DFT results

compound & symmetry & method & remark & net magnetization [μ_B/atom] \\
\hline
orthorhombic intermetallic Na$_{3}$Al$_{2}$Bi$_{3}$ & Cmcm, no. 63 & r2SCAN+rVV10 & - & 0.00 \\
tetragonal LiInI$_{2}$ (lithium indium iodide) & I4/mcm, no. 140 & HSE06 hybrid DFT & - & 0.00 \\
tetragonal KCuH$_{2}$ (potassium copper hydride) & I4/mcm, no. 140 & r2SCAN+rVV10 & - & 0.00 \\
CaFeO(BO3) & Pm & r2SCAN meta-GGA & - & 0.00 \\
Tl2FeF5 & Cmc21 & DFT (PBE) & - & 0.00 \\
NH$_{3}$ phase I & P2$_{1}$3, no. 198 & r2SCAN meta-GGA & - & 0.00 \\
Fe4(OH)3Br5 & P1 & r2SCAN meta-GGA & the magnetic order is undecided & 0.53 \\
Li4Rh2ZnPb & I-42d & DFT (PBE) & - & 0.00 \\
orthorhombic Cs$_{4}$CuCl$_{5}$ (cesium copper chloride) & Amm2, no. 38 & r2SCAN+rVV10 & - & 0.00 \\
orthorhombic Sr$_{2}$SnS$_{4}$ (strontium tin sulfide) & Ama2, no. 40 & r2SCAN+rVV10 & - & 0.00 \\
triclinic Na$_{5}$Mn$_{4}$Fe$_{2}$Sb$_{6}$ (sodium manganese iron antimonide) & P1, no. 1 & r2SCAN meta-GGA & - & 0.00 \\
cubic intermetallic MgZnSn & F$\bar{4}$3m, no. 216 & r2SCAN meta-GGA & - & 0.00 \\
orthorhombic intermetallic ScCuGa & Pnma, no. 62 & DFT (PBE) & - & 0.00 \\
triclinic SiI$_{2}$ & P$\bar{1}$, no. 2 & r2SCAN+rVV10 & - & 0.00 \\
orthorhombic CoO$_{2}$ (cobalt oxide) & Pna2$_{1}$, no. 33 & r2SCAN+U & - & 0.00 \\
Sr3Pt17Au5 & C2/m & DFT (PBEsol) & - & 0.00 \\
monoclinic FeOs$_{2}$O$_{6}$ (iron osmium oxide) & C2/m, no. 12 & r2SCAN+U & - & 0.45 \\
trigonal NaFe$_{2}$O$_{3}$ (sodium iron oxide) & P$\bar{3}$m1, no. 164 & r2SCAN meta-GGA & - & 0.00 \\
NaCaBi & F-43m & HSE06 hybrid DFT & - & 0.00 \\
monoclinic Mn$_{5}$Ni$_{5}$H (manganese nickel hydride) & C2/m, no. 12 & r2SCAN meta-GGA & - & 2.13 \\
hexagonal BeLi$_{2}$TeBr$_{2}$ & P6$_{3}$mc, no. 186 & r2SCAN meta-GGA & - & 0.00 \\
monoclinic YB$_{3}$O$_{6}$ & P2$_{1}$, no. 4 & r2SCAN meta-GGA & - & 0.00 \\
monoclinic Li$_{6}$AlN$_{3}$ (lithium aluminum nitride) & C2/m, no. 12 & DFT (PBE) & - & 0.00 \\
hexagonal Hf$_{9}$S (hafnium sulfide) & P$\bar{6}$m2, no. 187 & r2SCAN+rVV10 & - & 0.00 \\